Computed values

With PBEsol, we obtain for MgLi$_2$Cl$_4$ (Cmmm) an average electron effective mass of 0.40 m_0.
Calculations on In$_2$YNaCl$_6$ (R3) with PBEsol yield an average electron effective mass of 1.02 m_0.
Calculations on C$_5$H$_9$NSe$_3$S (P1) with optB86b-vdW yield an average electron effective mass of 1.83 m_0.
Calculations on Sr$_4$GeSeBr$_2$ (P2/m) with TASK (remark: doubtful) yield an average electron effective mass of 0.45 m_0.
Calculations on GaBN$_2$ (P-4m2) (+1% uniaxial strain along [110]) with HSE06 (remark: doubtful: the result may have an error that comes from the set-up or the analysis) yield an average electron effective mass of 0.44 m_0.
Calculations on Li$_2$SiTe$_3$ (Imm2) with r2SCAN yield an average electron effective mass of 0.32 m_0.
With PBEsol, we obtain for BaNiF$_6$ (barium hexafluoronickelate(IV)) (R-3m) (+1.5% biaxial strain in the (0001) plane) (remark: doubtful) an average electron effective mass of 2.08 m_0.
With rVV10, we obtain for C$_{15}$H$_{10}$O$_2$ (P-1) (remark: doubtful) an average electron effective mass of 1.74 m_0.
With r2SCAN, we obtain for Rb2Cu2TiS4 (P42/mcm) (-0.5% biaxial strain in the (001) plane) an average electron effective mass of 0.90 m_0.
Calculations on ZrAu$_3$NaTe$_4$ (P-42m) with HSE06 yield an average electron effective mass of 0.57 m_0.
Calculations on Ag$_2$Rb$_5$KBr$_4$ (C2/m) (-0.75% uniaxial strain along [100]) with PBEsol yield an average electron effective mass of 0.67 m_0.
Calculations on Zr$_2$SrBaO$_6$ (Pmma) (Pmma order with 67% unlike pairs) with r2SCAN yield an average electron effective mass of 0.59 m_0.
With HSE06+D3, we obtain for CHCl$_3$ (chloroform) (P6$_3$) (at 3 GPa) an average electron effective mass of 1.30 m_0.
With PBEsol, we obtain for BaGa4O7 (Pmn21) (-1% biaxial strain in the (001) plane) an average electron effective mass of 0.33 m_0.
With mBJ, we obtain for CdZn$_2$Mg$_3$S$_3$Se$_3$ (Cm) an average electron effective mass of 0.27 m_0.
With PBEsol+D3, we obtain for C$_4$H$_7$I$_2$NS$_2$ (Cc) (at 10 GPa) (remark: doubtful) an average electron effective mass of 1.38 m_0.
Calculations on ZnNa$_2$SiSe$_4$ (I-4) (at 4 GPa) with AM05 yield an average electron effective mass of 0.21 m_0.
With HSE06, we obtain for ZnCdMg$_2$O$_4$ (P3m1) (+2.4% biaxial strain in the (0001) plane, other dimensions held) an average electron effective mass of 0.33 m_0.
With HSE06, we obtain for CuAg$_2$PO$_4$ (P1) (-1.6% uniaxial strain along [001]) an average electron effective mass of 0.62 m_0.
With r2SCAN+SOC, we obtain for Li10SiP2S12 (P42mc) an average electron effective mass of 0.56 m_0.
Calculations on Ba$_4$Ge$_2$N$_4$Br$_2$ICl (P1) with PBEsol yield an average electron effective mass of 0.42 m_0.
With r2SCAN, we obtain for RhKSe$_2$ (R-3m) (+1% uniaxial strain along [0001]) an average electron effective mass of 0.33 m_0.
With HISS, we obtain for PbCdO$_2$ (Pmm2) (at 8 GPa) an average electron effective mass of 0.39 m_0.
With BLYP, we obtain for SnSi$_4$O$_9$ (C2) (remark: doubtful) an average electron effective mass of 1.58 m_0.